PET-OMat-S (machine-learned potential) predicts that Mo<sub>S</sub><sup>0</sup> in MoSSe [P-6m2, no. 187] (24-atom cell, chemical potentials of the pure elements) (remark: doubtful: it includes the strain energy of another functional's geometry) has a defect formation energy of 4.8 eV.
DFT-r2SCAN gives Sn<sub>i</sub><sup>0</sup> in Ge<sub>3</sub>Sn [P-4m2, no. 115] (32-atom supercell, Ge-rich conditions) (remark: doubtful: it includes the strain energy of another functional's geometry) a defect formation energy of 3.4 eV.
DFT-r2SCAN predicts that a neutral Ag vacancy in AgGaO2 [P3m1] (36-atom cell, from the pure elements) has a defect formation energy of 1.1 eV.
DFT-r2SCAN gives V<sub>Sb</sub><sup>0</sup> (next to 3 Al and 1 Ga) in Ga<sub>2</sub>AlSb<sub>3</sub> [P3m1, no. 156] (24-atom cell, chemical potentials of the pure elements) a defect formation energy of 3.6 eV.